Computed values

KSH (potassium hydrosulfide) (P2₁/m) / perturbation theory for the dielectric response (r²SCAN) / optical dielectric constant entering the Fröhlich polaron model: 2.75
lanthanum magnesium molybdenum oxide (La₂MgMoO₆) (P1̄) / DFT-r2SCAN / V/N: 12.6 Å³ per atom